| Compound | Space group | Case | Method | Remark | Result |
|---|---|---|---|---|---|
| PbCdSSe | P63mc | (10-10) surface, 10.7 Å film | DFT-LDA | - | electron affinity 4.23 eV |
| Pt4GeSi | C2/m, #12 | - | GGA-PBEsol | - | bulk modulus 216 GPa |
| MgCuO2 | I41/amd | (001) surface, 4.5 Å film | MACE-MPA-0 (machine-learned potential) | - | surface energy 0.34 J/m² |
| scandium(III) telluride | R-3m, #166 | atomically thin sheet, 3 layers | PBE+D3(BJ) | - | electron affinity 4.88 eV |
| hcp cobalt | - | Pt_Co center, 2.78% Pt | GGA-PBEsol | - | density of states within about 0.4 eV of the Fermi level 0.966 states/eV per atom; spin polarisation near the Fermi level -50.06 %; net spin moment of the cell 56.35 μB; largest spin moment on one atom 1.619 μB |
| antifluorite potassium telluride | - | Sb_Te center, 1 in 8 | r2SCAN meta-GGA | doubtful | net spin moment of the cell 1.001 μB |
| Cd4Hg4TeS3Se4 | R3m, #160 | - | GGA-PBE | - | formation energy -0.39 eV per atom |
| wurtzite-stannite silver zinc tin sulfide | - | Sb_S center (site 1 of 3), 1 in 16 | GGA-PBEsol | - | calculated gap between filled and empty levels 0.000 eV |
| Al5PAs4 | Imm2, #44 | - | PET-OMat-S (machine-learned potential) | - | shear modulus (Hill average) 40.87 GPa; Young's modulus (Hill average) 102.7 GPa; Poisson's ratio (Hill average) 0.256; Vickers hardness (empirical estimate) 6.172 GPa; longitudinal speed of sound in a polycrystal 6.087 km/s; transverse speed of sound in a polycrystal 3.485 km/s |
| CdHgZn2S4(11-20) slab | P3m1, #156 | 9.8 Å film | GGA-PBEsol | - | electron affinity 4.25 eV |
| Li10PNCl4 | Pm, #6 | - | HSE06@PBE | - | calculated band gap 2.01 eV |
| ZrOsP | P31m, #157 | Se_P center (next to 6 Os and 3 Zr), 1 in 9 | MACE-MPA-0 (machine-learned potential) | - | substitution energy 1.79 eV |
| TaWS2Se2 | P3m1, #156 | W_Ta (q = 0) center, 24-atom cell, from the pure elements | rev-vdW-DF2 | - | formation energy 0.70 eV |
| Pb6TeSe2S3 | C2/m | - | GGA-PBEsol | - | formation energy -0.50 eV per atom |
| ZnCdS2 | P-4m2, #115 | - | DFT-LDA | - | shear modulus (Hill average) 25.58 GPa; Young's modulus (Hill average) 69.04 GPa; Poisson's ratio (Hill average) 0.349; longitudinal speed of sound in a polycrystal 4.832 km/s; transverse speed of sound in a polycrystal 2.324 km/s; elastic Debye temperature 281.1 K |
| HgZnSeTe | P3m1, #156 | - | PBEsol+D3(BJ) | doubtful: it includes the strain energy of another functional's geometry | formation energy -0.24 eV per atom |
| PtPdSi2 | Pm, #6 | - | SCAN | - | density of states within about 0.4 eV of the Fermi level 0.236 states/eV per atom |
| GeSiN2O(001) slab | P21, #4 | 4.8 Å film | HSE06 hybrid DFT | - | calculated band gap 3.90 eV |
| Hf5C2N3 | C2/m, #12 | O_N center (site 1 of 2), 1 in 9 | GGA-PBE | - | substitution energy -1.38 eV |
| Ga5BAs6 | P3m1, #156 | V_As (q = 0) center (site 4 of 6), 48-atom cell, from the pure elements | MACE-MPA-0+D3(BJ) (machine-learned potential) | - | formation energy 1.43 eV |
| Zr2SnPtS8 | C2/m, #12 | atomically thin sheet, 2 layers | DFT-LDA | - | electron affinity 5.65 eV |
| ZrSnS4 | P2/m, #10 | atomically thin sheet, 1 layer | r2SCAN+D3(BJ) | - | cleavage energy 0.30 J/m² |
| thortveitite-type manganese pyrovanadate | - | v_O (q = 0) center (4-fold site), 33-atom cell | GGA-PBE | - | largest shift of a host atom 0.567 Å |
| GaAl2N3 | Cm, #8 | - | GGA-PBEsol | - | formation energy -1.22 eV per atom |